Calculated properties

| Compound | Space group | Case | Functional | Remark | Result |
|---|---|---|---|---|---|
| alpha-arsenic(III) telluride | C2/m | Sb-on-Te substitution, 4i Wyckoff site, 3 As neighbours, mean distance 2.82 Å, chemical potentials set to the elemental phases | HSE06 | not checked against measurements | formation energy ΔE_f with the Fermi level at the center of the bandgap 0.43 eV; preferred defect charge q with the electron chemical potential at mid-gap -1 e; E_f(q = +1, E_F = E_VBM) 0.62 eV; E_f(q = -1, E_F = E_VBM) 0.81 eV |
| rutile (titania) | - | Ru at an interstitial site, using elemental reference phases for the atomic chemical potentials | HSE06 | a lower state may be missing; a hybrid suits this metal reservoir poorly; not checked against measurements | formation energy ΔE_f with the Fermi level at the center of the bandgap -0.48 eV; preferred defect charge q with the electron chemical potential at mid-gap 4 e; E_f(q = +5, E_F = E_VBM) -8.62 eV; E_f(q = +4, E_F = E_VBM) -7.30 eV; E_f(q = +3, E_F = E_VBM) -5.44 eV; E_f(q = +2, E_F = E_VBM) -3.43 eV |
| yttrium aluminum nitride YAl3N4 | Cm | Cu-on-Y substitution, ordered alloy, elemental reference states for all atomic chemical potentials | rev-vdW-DF2 with HSE06 band edges | not checked against measurements | formation energy ΔE_f with the Fermi level at the center of the bandgap 4.12 eV; preferred defect charge q with the electron chemical potential at mid-gap -1 e |
| germanium | - | substitutional Sr atom, using elemental reference phases for the atomic chemical potentials | HSE06 | an unsure finite-size correction; not checked against measurements | formation energy ΔE_f with the Fermi level at the center of the bandgap 2.33 eV; preferred defect charge q with the electron chemical potential at mid-gap -2 e; E_f(q = -2, E_F = E_VBM) 3.09 eV |
| GaAl7N8 | Cm | C on N's site, an ordered alloy, on the 2a site with 3 Al + 1 Ga neighbours at a mean 1.91 Å, with the pure elements as reservoirs | r2SCAN with HSE06 band edges | not checked against measurements | formation energy ΔE_f with the Fermi level at the center of the bandgap 3.98 eV; preferred defect charge q with the electron chemical potential at mid-gap -1 e |
| rhombohedral yttrium oxide fluoride | R-3m | Na-on-Y substitution, using elemental reference phases for the atomic chemical potentials | rev-vdW-DF2 with HSE06 band edges | not checked against measurements | formation energy ΔE_f with the Fermi level at the center of the bandgap 5.59 eV; preferred defect charge q with the electron chemical potential at mid-gap -2 e |
| HfZrO4 | Cmmm | Sb on Hf's site, with the pure elements as reservoirs | HSE06 | a hybrid suits this metal reservoir poorly; not checked against measurements | formation energy ΔE_f with the Fermi level at the center of the bandgap 6.75 eV; preferred defect charge q with the electron chemical potential at mid-gap 1 e; E_f(q = +1, E_F = E_VBM) 4.09 eV; E_f(q = -1, E_F = E_VBM) 11.01 eV |
| bixbyite indium sesquioxide | Ia-3 | Ce-on-In substitution, 24d site, coordinated by 6 O at 2.19 Å on average, elemental reservoirs | HSE06 | a lower state may be missing; a hybrid suits this metal reservoir poorly; not checked against measurements | formation energy ΔE_f with the Fermi level at the center of the bandgap -6.35 eV; preferred defect charge q with the electron chemical potential at mid-gap 1 e; E_f(q = +1, E_F = E_VBM) -7.66 eV |
| zincblende carborundum | - | Ni-on-Si substitution, using elemental reference phases for the atomic chemical potentials | rev-vdW-DF2 with HSE06 band edges | not checked against measurements | formation energy ΔE_f with the Fermi level at the center of the bandgap 4.36 eV; preferred defect charge q with the electron chemical potential at mid-gap 0.00 e |
| 2H-WSe2 | P63/mmc | O on Se's site, with the pure elements as reservoirs | r2SCAN+rVV10 with HSE06 band edges | not checked against measurements | formation energy ΔE_f with the Fermi level at the center of the bandgap -1.60 eV; preferred defect charge q with the electron chemical potential at mid-gap 0.00 e |
| scandium aluminum nitride ScAl7N8 | Cm | Mg at an interstitial site, ordered alloy, elemental reference states for all atomic chemical potentials | HSE06 | a lower state may be missing; not checked against measurements | formation energy ΔE_f with the Fermi level at the center of the bandgap 2.82 eV; preferred defect charge q with the electron chemical potential at mid-gap 2 e; E_f(q = +2, E_F = E_VBM) -2.55 eV; E_f(q = +1, E_F = E_VBM) 2.08 eV |
| cubic perovskite strontium titanium oxide | - | Na-on-Sr substitution, using elemental reference phases for the atomic chemical potentials | r2SCAN with HSE06 band edges | not checked against measurements | formation energy ΔE_f with the Fermi level at the center of the bandgap 3.87 eV; preferred defect charge q with the electron chemical potential at mid-gap -1 e |